| formula | case | method | remark | thermodynamic energy threshold E_thr at 0 K [eV] |
|---|---|---|---|---|
| gas-phase dissociative ionization e⁻ + SiH(NHMe) → SiH + NHMe⁺ (rearranged) + 2 e⁻ | - | ωB97M-V//ωB97X-D3(BJ) | not checked against measurements | 10.30 |
| gas-phase dissociative ionization e⁻ + BMeBr2 → BBr2⁺ + CH3 + 2 e⁻ | - | CCSD(T)//ωB97X-D3(BJ) | not checked against measurements | 11.56 |
| gas-phase dissociative ionization e⁻ + P(iPr)Cl2 → PCl2 + iPr⁺ + 2 e⁻ | - | B2GP-PLYP-D3(BJ)//ωB97X-D3(BJ) | not checked against measurements | 10.10 |
| the gas-phase dissociative ionization e⁻ + TeF3 → TeF2⁺ + F + 2 e⁻ | - | B2GP-PLYP-D3(BJ)//ωB97X-D3(BJ) | not checked against measurements | 12.42 |
| the gas-phase dissociative ionization e⁻ + InH(OH)2 → InH(OH)⁺ + OH + 2 e⁻ | - | ωB97M-V//ωB97X-D3(BJ) | not checked against measurements | 10.83 |
| gas-phase dissociative electron attachment e⁻ + GaMe(NHMe) → Ga(NHMe) + CH3⁻ | - | ωB97M-V//ωB97X-D3(BJ) | not checked against measurements | 1.05 |
| gas-phase dissociative ionization e⁻ + SiCpCl3 → SiCl3 + Cp⁺ + 2 e⁻ | - | PBE0-D3(BJ)//ωB97X-D3(BJ) | not checked against measurements | 11.30 |
| gas-phase dissociative ionization e⁻ + V(NMe2)3 → V(NMe2)2 + NMe2⁺ + 2 e⁻ | - | B2GP-PLYP-D3(BJ)//ωB97X-D3(BJ) | not checked against measurements; a ground state's spin is unsure; the ion is taken intact, though it has a lower isomer | 12.00 |
| the gas-phase ion-pair formation e⁻ + Sn(CF3) → Sn⁺ + CF3⁻ + e⁻ | - | B2GP-PLYP-D3(BJ)//ωB97X-D3(BJ) | not checked against measurements | 7.67 |
| gas-phase dissociative ionization e⁻ + BH3(NMe3) → BH2(NMe3)⁺ + H + 2 e⁻ | - | ωB97M-V//ωB97X-D3(BJ) | not checked against measurements | 9.44 |
| gas-phase dissociative electron attachment e⁻ + AlH2(NEtMe2) → AlH(NEtMe2) + H⁻ | - | ωB97M-V//ωB97X-D3(BJ) | not checked against measurements | 1.59 |
| dissociative attachment process e + CoH(CO) → H⁻ + Co(CO) in the gas phase | - | ωB97M-V//ωB97X-D3(BJ) | not checked against measurements; spin-contaminated | 2.30 |
| gas-phase dissociative ionization e⁻ + ZrCl3(OEt) → ZrCl3⁺ + OEt + 2 e⁻ | - | r2SCAN-D4//ωB97X-D3(BJ) | not checked against measurements; a structure keeps a stray imaginary mode | 12.60 |
| gas-phase dissociative electron attachment e⁻ + Hmmp → CH3OCHC(CH3)2OH⁻ + H | parent molecule: 1-methoxy-2-methyl-2-propanol | B2GP-PLYP-D3(BJ)//ωB97X-D3(BJ) | not checked against measurements | 3.72 |
| gas-phase dissociative ionization e⁻ + SiH2(NMe2) → SiH2 + NMe2⁺ + 2 e⁻ | - | CCSD(T)//ωB97X-D3(BJ) | not checked against measurements; a ground state's spin is unsure; the ion is taken intact, though it has a lower isomer | 11.92 |
| gas-phase dissociative electron attachment e⁻ + SiEt3 → SiEt2⁻ + C2H5 | - | B2GP-PLYP-D3(BJ)//ωB97X-D3(BJ) | not checked against measurements | 2.01 |
| gas-phase dissociative ionization e⁻ + MoO2(Me-amd) → MoO2 + Me-amd⁺ (rearranged) + 2 e⁻ | Me-amd: N,N'-dimethylacetamidinato | r2SCAN-D4//ωB97X-D3(BJ) | not checked against measurements | 13.15 |
| the gas-phase dissociative ionization e⁻ + AsH2Me → AsH2⁺ + CH3 + 2 e⁻ | - | ωB97M-V//ωB97X-D3(BJ) | not checked against measurements | 11.95 |
| gas-phase electron-impact dissociative ionization SbFBr2 + e⁻ → Br⁺ + SbFBr + 2e⁻ | - | B2GP-PLYP-D3(BJ)//ωB97X-D3(BJ) | not checked against measurements | 14.54 |
| the gas-phase dissociative electron attachment e⁻ + Sn(CH2SiMe3)Cl3 → Sn(CH2SiMe3)Cl2 + Cl⁻ | - | r2SCAN-D4//ωB97X-D3(BJ) | not checked against measurements | 0.10 |
| gas-phase dissociative ionization e⁻ + HfCp2Cl → HfCp2 + Cl⁺ + 2 e⁻ | - | ωB97M-V//ωB97X-D3(BJ) | not checked against measurements; a ground state's spin is unsure | 18.50 |
| gas-phase dissociative electron attachment e⁻ + MoOCl(NMe2) → MoCl(NMe2)⁻ + O | - | PBE0-D3(BJ)//ωB97X-D3(BJ) | not checked against measurements; a ground state's spin is unsure | 5.24 |
| polar dissociation of an isolated AlH2(OSiH3) molecule to AlH2⁺ and SiH3O⁻ by electron impact | - | PBE0-D3(BJ)//ωB97X-D3(BJ) | not checked against measurements | 9.70 |
| gas-phase dissociative ionization e⁻ + AcOEt → OEt + CH3CO⁺ + 2 e⁻ | parent molecule: ethyl acetate | B2GP-PLYP-D3(BJ)//ωB97X-D3(BJ) | this method's mean absolute error is over its lab check's limit; a structure keeps a stray imaginary mode | 11.07 |
| gas-phase electron–InCl2Br collision process yielding the InClBr⁺ fragment ion, a neutral Cl atom and 2 free electrons | - | B2GP-PLYP-D3(BJ)//ωB97X-D3(BJ) | not checked against measurements | 11.54 |
| the gas-phase dissociative electron attachment e⁻ + WO2(OH)2 → WO(OH)2⁻ + O | - | B2GP-PLYP-D3(BJ)//ωB97X-D3(BJ) | not checked against measurements | 6.33 |
| gas-phase dissociative attachment (e + Co(SiH3)(CO)4 → SiH3 + Co(CO)4⁻) | - | PBE0-D3(BJ)//ωB97X-D3(BJ) | not checked against measurements; the double hybrid and the other functionals disagree | -0.24 |
| gas-phase ion-pair formation e⁻ + SiMe3I → SiMe2I⁺ + CH3⁻ + e⁻ | - | PBE0-D3(BJ)//ωB97X-D3(BJ) | not checked against measurements | 10.47 |
| the gas-phase dissociative ionization e⁻ + AlH2(SiH3) → AlH2⁺ + SiH3 + 2 e⁻ | - | B2GP-PLYP-D3(BJ)//ωB97X-D3(BJ) | not checked against measurements | 9.98 |
| gas-phase electron–GeHCl collision process yielding the GeH⁺ fragment ion, a neutral Cl atom and 2 free electrons | - | r2SCAN-D4//ωB97X-D3(BJ) | not checked against measurements | 12.07 |
| gas-phase electron-impact dissociative ionization e + W(CO)2(PH3) → W(CO)(PH3)⁺ + CO + 2e | - | CCSD(T)//ωB97X-D3(BJ) | not checked against measurements; a large triples correction | 8.98 |
| gas-phase electron-impact dissociative ionization Cd(OH)2 + e⁻ → OH⁺ + Cd(OH) + 2e⁻ | - | PBE0-D3(BJ)//ωB97X-D3(BJ) | not checked against measurements | 16.30 |